tetragonal K2PdI4 in I4/mmm, tetragonal was studied in r2SCAN+rVV10, where its mean electron mass equals 0.65 m_e.